Simulation summary

crystal optics for second-harmonic generation (r²SCAN's bands, shifted to HSE06's gap) run on CsLiAs2O6 [P1], wavelength: 1064 finished: walk-off angle along the optimal phase-matching direction at 1064 nm = 1.3 °, 1064 nm birefringence = 0.074, min. phase-matched λ_2ω = 269 nm